Simulation summary

Crystal, System, Theory, Remark, Activation barrier from the separately adsorbed reactants [eV]
reaction IrF2* + H* → IrF* + HF* on Ir(211) precovered with 3.7 N per nm², 1.09 nm² cell, optB88-vdW//rev-vdW-DF2, the same calculation in rev-vdW-DF2 missed its lab check on clean surfaces' barriers; an adsorbed state may be short-lived, 0.17
the reaction N(CH3)2* + N2H4* → HN(CH3)2* + NH2NH* on Mo(111), -, optB88-vdW//rev-vdW-DF2, the same calculation in rev-vdW-DF2 missed its lab check, 0.32
step in which adsorbed CH3C and adsorbed O react to give adsorbed CH2C and adsorbed OH on Ru(0001), -, RPBE//rev-vdW-DF2, -, 1.71
reaction Rh(cod)(Cp)* + O* → Rh(cyclo[CCHCHCHCH])(cod)* + OH* on Rh(111), "cod: 1,5-cyclooctadiene", optB88-vdW//rev-vdW-DF2, the same calculation in rev-vdW-DF2 missed its lab check, 1.18